{"formula": "ordered Sn0.1Si0.9", "sg": "#160", "xc": "r²SCAN+rVV10", "remark": "doubtful: it includes the strain energy of another functional's geometry", "formation energy [eV per atom]": 0.1}